DFT results

At the HSE06 ΔSCF on r2SCAN geometries level, an In atom (with a share of the trapped electrons; neighbours O at 2.11, 2.22, 2.35 and 2.47 Å; nearest metal In at 2.85 Å; 1.99 Å from the defect) at an O vacancy holding one H (charge -1; as H on metal; the missing O was bonded to 3 In; nearest metals In at 1.9 Å, In at 2.0 Å, In at 2.7 Å, Zn at 3.0 Å and Zn at 3.1 Å) in amorphous In-Zn oxide (In:Zn = 2:1) (remark: not checked against measurements; a learned potential made the glass; it may ionize in a larger cell; metals trap two of the electrons, and in HSE06 such forms are almost never as stable as charge +1; without the cell's charged background, about 0.2 eV higher per unit of positive charge) shows an In 3d chemical shift in binding energy, referenced to the average of all In sites in the defect-free film of -0.09 eV.